{"formula": "thermal ALD of Ru on Ru(10-15) using Ru(p-cymene)(CHD) and HCOOH", "case": "doses: 10 Pa for 2 s then 100 Pa for 10 s, with 5 s purges, chd: 1,3-cyclohexadiene, cymene: p-cymene", "xc": "a mean-field microkinetic model on optB88-vdW//rev-vdW-DF2 (worse than guessing on published processes)", "remark": "this model missed its lab check; every site acts as a step edge in the model; the precursor already loosens a ligand as it lands; the model has no sink for the precursor's carbon, so any that stays limits growth; unlimited, CVD-like growth from an endless supply of gas, with solid C favoured", "net growth per cycle of ruthenium at a deposition temperature of 300 °C [atoms/nm²]": 10000, "net growth per cycle of ruthenium at a deposition temperature of 400 °C [atoms/nm²]": 3500}